Calculated properties

formula; case; functional; d_TS(Al-N), breaking bond [angstrom]; abs(ν_imag) at the TS, rigid slab [cm^-1]; zero-point energy contribution to the forward activation barrier [eV]
reaction Al(CH3CH(CH2)CH3)2(iPr-amd)* → Al(CH3CH(CH2)CH3)2* + iPr-amd* on Al-terminated NiAl(100); iPr-amd: N,N'-diisopropylacetamidinate; rev-vdW-DF2; 2.94; 79; -0.05
the reaction AlH3(N(CH3)3)* → AlH3* + N(CH3)3* on Mo(110) precovered with 14.3 Al per nm²; 1.12 nm² cell; rev-vdW-DF2; 3.51; 40; -0.08